According to PBEsol, AlZr3Nb2 [R32] has a V/N of 20 A^3/atom.
According to PBE0, NbBi2Y4SbO14 [C2/m] has a calculated Eg of 3.9 eV.
At the PBEsol+D3 level, GaSbSe2Te [R3m] (remark: doubtful: so small a gap may close between the k-points) shows a calculated Eg of 0.0 eV.
According to PBEsol, VTiO4 [Cmmm] has a lattice parameter a of 6.440 angstrom, a lattice parameter b of 6.501 angstrom, a cell parameter along the c axis of 2.875 angstrom, a D_calc of 4.492 g/cm3, a mean NN distance of 1.919 angstrom and a min. O–1NN distance of 1.909 angstrom.
According to SevenNet-l3i5 (machine-learned potential), Ge9Sn2Si [Cm] (+1.5% uniaxial strain along [001]) has a V/N of 25 A^3/atom.
At the r2SCAN+rVV10 level, yavapaiite-type MoBaP2O8 (remark: doubtful) shows an average DOS within approximately ±0.4 eV of the Fermi level of 0.217 states/eV per atom and a DOS spin polarization near EF of 100 %.
According to PET-OMAD-S (machine-learned potential), Nb2ZrCN2 [P3m1] has a bulk modulus B0 of 265 GPa.
At the PBEsol level, a nanosheet of Cr3Se4 (εxx = +2%, other strain components zero, x ∥ shortest lattice vector) shows an electron work function of 5.2 eV.